Calculated properties

orthorhombic YMgInGa [Pmmm, no. 47] was studied in r²SCAN, where its 4s-projected electron count per Ga site in the occupied bands equals 1.3, its Ga 4s-band center vs. EF (occupied states) equals -6.06 eV, its 4p-projected electron count per Ga site in the occupied bands equals 2.4 and its Ga 4p-band center vs. EF (occupied states) equals -2.30 eV.